First-principles data

- sulvanite-type copper niobium sulfide: hybrid DFT (HSE06) calculated band gap 2.63 eV
- Sr24MnNbW6N32 (space group Cm, #8): an optimally tuned hybrid with spin-orbit coupling calculated band gap 2.18 eV
- SnSe4 (space group I-42d, #122): hybrid DFT (HSE06) calculated band gap 1.46 eV
- Li11Mg2N5 (space group P6_3/mmc, #194): hybrid DFT (HSE06) calculated band gap 2.87 eV
- Cs2HfS3 (space group Cmcm, #63): hybrid DFT (HSE06) calculated band gap 2.93 eV
- Ca2RuH6 (space group Fm-3m, #225): hybrid DFT (HSE06) calculated band gap 3.92 eV
- rubidium tribromide (space group Pnma, #62): hybrid DFT (HSE06) calculated band gap 3.25 eV
- Zn3W3O8 (space group R3m), start: r²SCAN: GW (G0W0 from r²SCAN) calculated band gap 1.95 eV
- Hg8Cd7PdO16 (space group P21/c): HSEsol calculated band gap 1.39 eV
- BeGa2SiAs4 (space group I-4, #82): hybrid DFT (HSE06) calculated band gap 1.68 eV
- Mg5Sn2 (space group Ibam, #72): DFT (r2SCAN) calculated band gap 0.00 eV
- Lu8Sc8Pd8H (space group C2/m), no spin: DFT (r2SCAN) calculated band gap 0.00 eV